Relaxed structures from a DFT study of atomic H adsorbed on Ru(10-15) precovered with 5.9 CO per nm²

They can include metastable forms and reference structures, such as a clean host or a free molecule. Learned potentials proposed many of the starting structures, and made any amorphous part.

A slab (C10HO10Ru100), relaxed in rev-vdW-DF2 with the first 50 atoms held:
121
Lattice="14.2115 0 0 -6.4626 11.9131 0 0 0 22.5" pbc="T T F"
Ru 7.378 0.919 6
Ru 6.086 3.301 6
Ru 4.793 5.684 6
Ru 3.501 8.067 6
Ru 2.208 10.449 6
Ru 0.273 0.148 6.134
Ru -1.02 2.53 6.134
Ru -2.312 4.913 6.134
Ru -3.605 7.296 6.134
Ru -4.897 9.678 6.134
Ru 4.793 1.058 6.804
Ru 3.501 3.441 6.804
Ru 2.208 5.824 6.804
Ru 0.916 8.206 6.804
Ru -0.377 10.589 6.804
Ru 11.899 0.287 6.937
Ru 10.607 2.67 6.937
Ru 9.314 5.053 6.937
Ru 8.022 7.435 6.937
Ru 6.729 9.818 6.937
Ru 2.208 1.198 7.607
Ru 0.916 3.581 7.607
Ru -0.377 5.963 7.607
Ru -1.669 8.346 7.607
Ru -2.962 10.729 7.607
Ru 9.314 0.427 7.741
Ru 8.022 2.81 7.741
Ru 6.729 5.192 7.741
Ru 5.437 7.575 7.741
Ru 4.144 9.957 7.741
Ru -0.377 1.338 8.411
Ru -1.669 3.72 8.411
Ru -2.962 6.103 8.411
Ru -4.254 8.485 8.411
Ru -5.547 10.868 8.411
Ru 6.729 0.567 8.544
Ru 5.437 2.949 8.544
Ru 4.144 5.332 8.544
Ru 2.852 7.714 8.544
Ru 1.559 10.097 8.544
Ru 11.25 1.477 9.214
Ru 9.957 3.86 9.214
Ru 8.665 6.242 9.214
Ru 7.372 8.625 9.214
Ru 6.08 11.008 9.214
Ru 4.144 0.706 9.348
Ru 2.852 3.089 9.348
Ru 1.559 5.471 9.348
Ru 0.267 7.854 9.348
Ru -1.026 10.237 9.348
Ru 8.672 1.62 10.018
Ru 7.38 4.004 10.018
Ru 6.082 6.385 10.02
Ru 4.796 8.767 10.029
Ru 3.497 11.151 10.024
Ru 1.562 0.844 10.13
Ru 0.262 3.226 10.125
Ru -1.024 5.612 10.132
Ru -2.323 7.99 10.127
Ru -3.609 10.376 10.134
Ru 6.076 1.762 10.78
Ru 4.782 4.141 10.759
Ru 3.492 6.51 10.766
Ru 2.196 8.908 10.769
Ru 0.903 11.284 10.765
Ru 13.158 0.969 10.905
Ru 11.88 3.361 10.938
Ru 10.577 5.74 10.924
Ru 9.287 8.121 10.922
Ru 8.001 10.508 10.943
Ru 3.464 1.884 11.612
Ru 2.161 4.258 11.588
Ru 0.874 6.647 11.628
Ru -0.423 9.017 11.583
Ru -1.712 11.411 11.626
Ru 10.582 1.126 11.705
Ru 9.281 3.487 11.718
Ru 7.99 5.88 11.706
Ru 6.703 8.254 11.716
Ru 5.418 10.643 11.725
Ru 0.882 2.021 12.333
Ru -0.368 4.43 12.342
Ru -1.697 6.783 12.344
Ru -2.992 9.177 12.342
Ru -4.239 11.58 12.346
Ru 8.004 1.25 12.481
Ru 6.697 3.651 12.467
Ru 5.392 6.001 12.471
Ru 4.121 8.39 12.499
Ru 2.812 10.786 12.484
Ru 12.61 2.199 13.195
Ru 11.312 4.617 13.18
Ru 9.97 6.95 13.183
Ru 8.751 9.35 13.18
H 4.452 10.126 13.233
Ru 7.439 11.763 13.198
Ru 5.498 1.428 13.321
Ru 4.154 3.778 13.345
Ru 2.853 6.198 13.313
Ru 1.573 8.541 13.326
Ru 0.273 10.956 13.303
C 9.948 5.312 14.542
C 12.564 0.647 14.583
C 8.596 7.839 14.551
C 6.899 0.581 14.652
C 12.095 3.428 14.752
C 3.215 4.819 14.821
C 2.787 7.68 14.764
C 0.722 9.644 14.83
C 8.206 10.665 14.75
C 5.06 2.783 14.865
O 9.385 4.99 15.514
O 8.027 7.546 15.528
O 12.023 0.346 15.573
O 7.406 0.843 15.68
O 3.187 7.883 15.848
O 12.191 3.539 15.912
O 2.859 4.719 15.933
O 8.363 10.697 15.909
O 5.232 2.802 16.023
O 0.47 9.547 15.97

A slab (C10HO10Ru100), relaxed in rev-vdW-DF2 with the first 50 atoms held:
121
Lattice="14.2115 0 0 -6.4626 11.9131 0 0 0 22.5" pbc="T T F"
Ru 7.378 0.919 6
Ru 6.086 3.301 6
Ru 4.793 5.684 6
Ru 3.501 8.067 6
Ru 2.208 10.449 6
Ru 0.273 0.148 6.134
Ru -1.02 2.53 6.134
Ru -2.312 4.913 6.134
Ru -3.605 7.296 6.134
Ru -4.897 9.678 6.134
Ru 4.793 1.058 6.804
Ru 3.501 3.441 6.804
Ru 2.208 5.824 6.804
Ru 0.916 8.206 6.804
Ru -0.377 10.589 6.804
Ru 11.899 0.287 6.937
Ru 10.607 2.67 6.937
Ru 9.314 5.053 6.937
Ru 8.022 7.435 6.937
Ru 6.729 9.818 6.937
Ru 2.208 1.198 7.607
Ru 0.916 3.581 7.607
Ru -0.377 5.963 7.607
Ru -1.669 8.346 7.607
Ru -2.962 10.729 7.607
Ru 9.314 0.427 7.741
Ru 8.022 2.81 7.741
Ru 6.729 5.192 7.741
Ru 5.437 7.575 7.741
Ru 4.144 9.957 7.741
Ru -0.377 1.338 8.411
Ru -1.669 3.72 8.411
Ru -2.962 6.103 8.411
Ru -4.254 8.485 8.411
Ru -5.547 10.868 8.411
Ru 6.729 0.567 8.544
Ru 5.437 2.949 8.544
Ru 4.144 5.332 8.544
Ru 2.852 7.714 8.544
Ru 1.559 10.097 8.544
Ru 11.25 1.477 9.214
Ru 9.957 3.86 9.214
Ru 8.665 6.242 9.214
Ru 7.372 8.625 9.214
Ru 6.08 11.008 9.214
Ru 4.144 0.706 9.348
Ru 2.852 3.089 9.348
Ru 1.559 5.471 9.348
Ru 0.267 7.854 9.348
Ru -1.026 10.237 9.348
Ru 8.665 1.616 10.002
Ru 7.379 3.997 10.017
Ru 6.081 6.389 10.021
Ru 4.792 8.768 10.027
Ru 3.49 11.157 10.01
Ru 1.565 0.85 10.129
Ru 0.265 3.223 10.124
Ru -1.02 5.615 10.129
Ru -2.315 7.992 10.124
Ru -3.611 10.376 10.125
Ru 6.065 1.767 10.765
Ru 4.786 4.145 10.774
Ru 3.494 6.509 10.765
Ru 2.215 8.896 10.802
Ru 0.89 11.288 10.786
Ru 13.16 0.97 10.904
Ru 11.88 3.361 10.935
Ru 10.58 5.74 10.921
Ru 9.284 8.121 10.92
Ru 7.999 10.508 10.945
Ru 3.464 1.885 11.628
Ru 2.164 4.251 11.582
Ru 0.884 6.647 11.625
Ru -0.421 9.025 11.633
Ru -1.704 11.402 11.595
Ru 10.597 1.139 11.689
Ru 9.298 3.498 11.701
Ru 7.984 5.875 11.709
Ru 6.706 8.261 11.71
Ru 5.418 10.647 11.725
Ru 0.878 2.019 12.336
Ru -0.357 4.437 12.334
Ru -1.697 6.79 12.34
Ru -2.999 9.168 12.338
Ru -4.236 11.583 12.338
Ru 6.696 3.667 12.475
Ru 5.387 6.011 12.475
Ru 4.118 8.398 12.494
Ru 2.786 10.756 12.489
Ru 8.025 1.272 12.556
Ru 12.614 2.203 13.194
Ru 11.317 4.618 13.183
Ru 9.969 6.953 13.179
Ru 8.745 9.354 13.182
H 4.439 10.118 13.239
Ru 7.441 11.763 13.197
Ru 5.406 1.432 13.345
Ru 4.176 3.787 13.335
Ru 1.563 8.614 13.265
Ru 0.298 10.89 13.262
Ru 2.844 6.171 13.364
C 8.675 1.597 14.316
C 8.57 7.811 14.525
C 12.551 0.652 14.572
C 9.969 5.321 14.552
C 5.726 0.111 14.759
C 5.334 2.884 14.802
C 12.083 3.432 14.754
C 2.563 7.472 14.797
C 8.164 10.627 14.757
C 3.228 4.825 14.85
O 9.043 1.785 15.392
O 9.417 5.011 15.534
O 7.971 7.511 15.482
O 11.998 0.34 15.553
O -0.831 11.584 15.845
O 5.71 3.087 15.895
O 12.179 3.526 15.915
O 2.559 7.881 15.899
O 8.278 10.652 15.92
O 2.973 4.634 15.978

A slab (C10HO10Ru100), relaxed in rev-vdW-DF2 with the first 50 atoms held:
121
Lattice="14.2115 0 0 -6.4626 11.9131 0 0 0 22.5" pbc="T T F"
Ru 7.378 0.919 6
Ru 6.086 3.301 6
Ru 4.793 5.684 6
Ru 3.501 8.067 6
Ru 2.208 10.449 6
Ru 0.273 0.148 6.134
Ru -1.02 2.53 6.134
Ru -2.312 4.913 6.134
Ru -3.605 7.296 6.134
Ru -4.897 9.678 6.134
Ru 4.793 1.058 6.804
Ru 3.501 3.441 6.804
Ru 2.208 5.824 6.804
Ru 0.916 8.206 6.804
Ru -0.377 10.589 6.804
Ru 11.899 0.287 6.937
Ru 10.607 2.67 6.937
Ru 9.314 5.053 6.937
Ru 8.022 7.435 6.937
Ru 6.729 9.818 6.937
Ru 2.208 1.198 7.607
Ru 0.916 3.581 7.607
Ru -0.377 5.963 7.607
Ru -1.669 8.346 7.607
Ru -2.962 10.729 7.607
Ru 9.314 0.427 7.741
Ru 8.022 2.81 7.741
Ru 6.729 5.192 7.741
Ru 5.437 7.575 7.741
Ru 4.144 9.957 7.741
Ru -0.377 1.338 8.411
Ru -1.669 3.72 8.411
Ru -2.962 6.103 8.411
Ru -4.254 8.485 8.411
Ru -5.547 10.868 8.411
Ru 6.729 0.567 8.544
Ru 5.437 2.949 8.544
Ru 4.144 5.332 8.544
Ru 2.852 7.714 8.544
Ru 1.559 10.097 8.544
Ru 11.25 1.477 9.214
Ru 9.957 3.86 9.214
Ru 8.665 6.242 9.214
Ru 7.372 8.625 9.214
Ru 6.08 11.008 9.214
Ru 4.144 0.706 9.348
Ru 2.852 3.089 9.348
Ru 1.559 5.471 9.348
Ru 0.267 7.854 9.348
Ru -1.026 10.237 9.348
Ru 8.671 1.627 10.026
Ru 7.388 4.003 10.032
Ru 6.087 6.393 10.032
Ru 4.801 8.767 10.024
Ru 3.498 11.15 10.02
Ru 1.56 0.84 10.134
Ru 0.257 3.224 10.128
Ru -1.023 5.614 10.146
Ru -2.329 7.985 10.126
Ru -3.611 10.375 10.142
Ru 6.078 1.757 10.766
Ru 4.778 4.137 10.78
Ru 3.491 6.52 10.76
Ru 2.205 8.892 10.777
Ru 0.897 11.298 10.769
Ru 13.169 0.976 10.885
Ru 10.598 5.737 10.912
Ru 9.295 8.137 10.911
Ru 11.873 3.361 10.963
Ru 8.001 10.503 10.961
Ru 3.461 1.877 11.623
Ru 2.156 4.256 11.58
Ru 0.889 6.643 11.63
Ru -0.421 9.021 11.606
Ru -1.706 11.411 11.608
Ru 10.576 1.092 11.714
Ru 7.981 5.875 11.733
Ru 5.386 10.65 11.719
Ru 9.258 3.477 11.823
Ru 6.674 8.248 11.818
Ru 0.887 2.022 12.317
Ru -1.699 6.823 12.338
Ru -2.96 9.152 12.335
Ru -0.357 4.425 12.389
Ru -4.238 11.583 12.391
Ru 7.973 1.201 12.476
Ru 6.66 3.647 12.484
Ru 5.369 5.973 12.478
Ru 4.077 8.413 12.478
Ru 2.782 10.769 12.469
Ru 11.269 4.589 13.148
Ru 10.026 6.98 13.136
Ru 8.701 9.318 13.148
Ru 12.643 2.165 13.185
Ru 7.418 11.802 13.187
Ru 5.452 1.417 13.345
Ru 4.149 3.768 13.329
Ru 1.579 8.566 13.288
Ru 0.274 10.931 13.291
Ru 2.833 6.185 13.351
C 9.578 3.63 13.865
C 6.987 8.415 13.865
C -1.34 3.795 14.367
C -5.316 11.102 14.372
H 1.025 9.807 14.461
C 12.703 0.713 14.685
C 5.328 2.911 14.79
C 3.161 4.814 14.826
C 2.574 7.547 14.833
C 6.07 0.181 14.863
O 9.136 3.374 14.925
O 6.53 8.162 14.92
C 10.056 6.932 15.043
O -0.991 4.212 15.419
O -4.77 11.147 15.421
O 12.283 0.494 15.752
O 5.706 3.131 15.878
O 2.855 4.585 15.933
O 6.003 0.072 16.027
O 2.741 7.766 15.973
O 10.045 6.887 16.195

A slab (C10HO10Ru100), relaxed in rev-vdW-DF2 with the first 50 atoms held:
121
Lattice="14.2115 0 0 -6.4626 11.9131 0 0 0 22.5" pbc="T T F"
Ru 7.378 0.919 6
Ru 6.086 3.301 6
Ru 4.793 5.684 6
Ru 3.501 8.067 6
Ru 2.208 10.449 6
Ru 0.273 0.148 6.134
Ru -1.02 2.53 6.134
Ru -2.312 4.913 6.134
Ru -3.605 7.296 6.134
Ru -4.897 9.678 6.134
Ru 4.793 1.058 6.804
Ru 3.501 3.441 6.804
Ru 2.208 5.824 6.804
Ru 0.916 8.206 6.804
Ru -0.377 10.589 6.804
Ru 11.899 0.287 6.937
Ru 10.607 2.67 6.937
Ru 9.314 5.053 6.937
Ru 8.022 7.435 6.937
Ru 6.729 9.818 6.937
Ru 2.208 1.198 7.607
Ru 0.916 3.581 7.607
Ru -0.377 5.963 7.607
Ru -1.669 8.346 7.607
Ru -2.962 10.729 7.607
Ru 9.314 0.427 7.741
Ru 8.022 2.81 7.741
Ru 6.729 5.192 7.741
Ru 5.437 7.575 7.741
Ru 4.144 9.957 7.741
Ru -0.377 1.338 8.411
Ru -1.669 3.72 8.411
Ru -2.962 6.103 8.411
Ru -4.254 8.485 8.411
Ru -5.547 10.868 8.411
Ru 6.729 0.567 8.544
Ru 5.437 2.949 8.544
Ru 4.144 5.332 8.544
Ru 2.852 7.714 8.544
Ru 1.559 10.097 8.544
Ru 11.25 1.477 9.214
Ru 9.957 3.86 9.214
Ru 8.665 6.242 9.214
Ru 7.372 8.625 9.214
Ru 6.08 11.008 9.214
Ru 4.144 0.706 9.348
Ru 2.852 3.089 9.348
Ru 1.559 5.471 9.348
Ru 0.267 7.854 9.348
Ru -1.026 10.237 9.348
Ru 8.671 1.62 10.017
Ru 7.385 4.003 10.017
Ru 6.09 6.384 10.02
Ru 4.793 8.769 10.009
Ru 3.5 11.152 10.012
Ru 1.562 0.838 10.115
Ru 0.26 3.23 10.125
Ru -1.029 5.61 10.143
Ru -2.314 7.99 10.127
Ru -3.614 10.374 10.133
Ru 6.079 1.753 10.763
Ru 4.789 4.136 10.77
Ru 3.497 6.504 10.783
Ru 2.193 8.921 10.789
Ru 0.906 11.292 10.764
Ru 13.167 0.972 10.912
Ru 11.889 3.352 10.92
Ru 10.579 5.748 10.895
Ru 9.291 8.122 10.944
Ru 7.992 10.506 10.93
Ru 3.475 1.884 11.627
Ru 2.178 4.255 11.609
Ru 0.867 6.643 11.618
Ru -0.418 9.04 11.631
Ru -1.715 11.41 11.585
Ru 10.571 1.121 11.723
Ru 9.285 3.484 11.715
Ru 7.997 5.878 11.713
Ru 6.702 8.244 11.713
Ru 5.405 10.647 11.716
Ru -1.708 6.798 12.335
Ru -2.96 9.186 12.339
Ru -4.294 11.518 12.341
Ru 0.925 2.015 12.44
Ru -0.385 4.429 12.373
Ru 7.981 1.243 12.469
Ru 6.718 3.637 12.472
Ru 5.41 6.021 12.461
Ru 4.103 8.386 12.471
Ru 2.833 10.793 12.465
Ru 12.543 2.142 13.193
Ru 11.253 4.648 13.162
Ru 10.016 6.973 13.199
Ru 8.717 9.364 13.183
Ru 7.401 11.655 13.151
Ru 5.454 1.44 13.317
Ru 2.875 6.194 13.264
Ru 1.604 8.574 13.264
Ru 4.212 3.812 13.353
Ru 0.281 10.927 13.351
H 3.086 7.83 14.113
C 1.379 2.13 14.286
C -1.541 3.811 14.427
C 7.282 10.112 14.511
C 10.085 5.326 14.646
C 12.166 0.985 14.677
C 5.777 0.054 14.818
C 5.411 2.886 14.78
C 3.627 5.035 14.838
C 9.418 8.134 14.768
C 1.281 10.021 14.812
O 1.646 2.196 15.407
O -1.018 4.104 15.447
O 6.703 9.777 15.471
O 11.754 0.521 15.656
O 9.588 5.117 15.681
O 5.807 3.08 15.868
O 9.451 8.229 15.932
O 1.599 9.946 15.938
O -1.032 11.838 15.931
O 3.524 5.186 15.997
